Simulation summary

[HISS] tungsten chromium platinum carbide (WCr2PtC) in #123, +1% equibiaxial strain in (001), other strain components zero: theoretical band gap Eg = 0.00 eV